Task: estimate the r2SCAN molecular dynamics result for a knocked-on nitrogen atom in BN (boron nitride) [F4̄3m, #216] (bonded to 4 B, 184-atom cell at 0 K) (remark: not checked against measurements).
Answer: average displacement threshold energy for creating any lasting defect, over 6 random directions 34.5 eV, minimum displacement threshold energy over 10 directions tested, for any lasting defect 28.4 eV, average threshold displacement energy for a Frenkel pair (not necessarily of the PKA), 6 randomly chosen directions 34.5 eV and minimum Ed for Frenkel-pair formation over 10 recoil directions, any atom displaced 28.4 eV